Compound & Space group & System & Method & Remark & Result \\
\hline
non-crystalline Ga-Zn oxide of metal composition Ga:Zn = 1:1 & - & Zn atom (bonded to 4 O; 2.51 Å from the defect) at interstitial H (charge -1; as a hydroxyl; nearest metals Zn at 2.4 Å, Zn at 2.5 Å, Ga at 2.6 Å, Zn at 2.7 Å and Ga at 2.9 Å) & HSE06 on r²SCAN geometries & such values missed their lab check; a learned potential made the glass; metals trap two of the electrons & ⁶⁷Zn quadrupole coupling constant (C_Q) 25.0 MHz \\
scission of the germanium–oxygen bond in Ge(OH)$_{3}$-OSiH$_{3}$ (a molecular model for the oxide of SiGe) by H$_{3}$PO$_{4}$ in water & - & microsolvated by 6 extra waters, 1 mol/L etchant, associative route & ωB97M-V/C-PCM//B3LYP-D4 & this method missed its lab check & G$_{rel}$ of the reactant complex (RC) at 25 °C, with the infinitely separated reactants set to zero 30.2 kJ/mol; ΔG$_{TS1}$ relative to the sum of the isolated reactants (Ge–O bond making, T = 25 °C) 52.6 kJ/mol; free energy of intermediate 1 (adduct) at 25 °C with respect to the separated reactants 28.4 kJ/mol; ΔG‡(TS2, H transfer) measured from the separated reactants at 25 °C 55.6 kJ/mol; ΔG of the second intermediate vs. separated reactants (adduct, 25 °C) 49.2 kJ/mol; free energy at 25 °C of the third activated complex (cleavage of the Ge-O bond) with the separated reactants taken as zero 63.4 kJ/mol \\
4H-SiC & P63mc & As on Si's site next to Be on Si's site, 4H polytype, charge 0, spin 1/2, on the hexagonal site of Si and the quasi-cubic site of Si, about C1 symmetry, nucleus: C with 3 Si at 1.86 Å, with the most spin & r²SCAN on HSE06 geometries & - & net spin within the atom's Voronoi cell 0.543 electrons \\
non-crystalline Ga-Zn oxide of metal composition Ga:Zn = 5:1 & - & O atom (neighbours Ga at 1.83 Å (which has 4 O), Ga at 1.84 Å (4 O), Ga at 1.91 Å (4 O)), quenched sample no. 5, free of defects, convolved with a 1 eV broadening function, energies calibrated on the observed peak of ZnO & LAK with a full core hole on r²SCAN geometries & not checked against measurements; a learned potential made the glass & absolute height of the 1st of 2 peaks in the oxygen K-edge absorption spectrum 0.91 Mb; O K-edge XANES peak height (absolute cross section, 2nd of 2 peaks) 1.20 Mb \\
polar orthorhombic Hf$_{0.5}$Zr$_{0.5}$O$_{2}$ (space group Pca2_1) with 6.25% of the cations replaced by Al and 6.25% by Ta & - & (001) film with ε$_{xx}$ = ε$_{yy}$ = 0% in the film plane, one Hf$_{14}$Zr$_{14}$Al$_{2}$Ta$_{2}$O$_{64}$ SQS supercell, homogeneous reversal via space group Pbcm, O atoms traversing the cation planes & r2SCAN & not checked against measurements & switching barrier E$_{b}$ 166.3 meV per formula unit; energy of the polarization-reversed state with respect to the starting state, for a fixed dopant arrangement 2.7 meV per formula unit; P$_{s}$ = ΔP/2 along the c axis 76.6 μC/cm² \\
SiCl$_{2}$CH$_{3}$ adsorbed on the (110) facet of Mo$_{5}$Si$_{3}$ with Si as the terminating layer & - & - & optB88-vdW//rev-vdW-DF2 & the same calculation in rev-vdW-DF2 missed its lab check & E$_{form}$ using CH$_{4}$, SiH$_{4}$, HCl and H$_{2}$ gases as references -2.61 eV \\
interstitial H near the interface of Al2O3 on cation-terminated In0.5Ga0.5As(001) & - & 0.1 Å into the amorphous Al2O3 from interface 1, the upper cation-terminated (001) face of In0.5Ga0.5As against Al2O3, bonded to 1 O at charge +1, bonded to 1 O at charge -1 & r2SCAN & one site in one model; one charge is only metastable; the H stays a proton, with its electrons on the stack's own atoms; its depth differs with its charge; the same calculation in HSE06 missed its lab check & trap energy E$_{T}$ − E$_{V}$ for the +1/0 transition, with respect to the In$_{0.5}$Ga$_{0.5}$As valence band 0.99 eV; trap energy E$_{T}$ − E$_{V}$ for the +1/-1 transition, with respect to the In$_{0.5}$Ga$_{0.5}$As valence band 0.83 eV \\
HfO2 & Pca21 & Si on Hf's site next to a vacancy of O, charge -3, spin 1/2, on the O site with 3 Hf at a mean 2.10 Å, about C1 symmetry, nucleus: Si with 2 O at 1.76 to 1.79 Å and 2 Hf at 2.59 to 2.83 Å, part of the defect and with the most spin & HSE06 & the electron may be partly the host's own; the isotropic part lacks core polarization & ²⁹Si isotropic hyperfine coupling constant -211 MHz; ²⁹Si anisotropic HFCC A$_{aniso}$ (A∥ = A$_{iso}$ + 2A_aniso) -25.8 MHz \\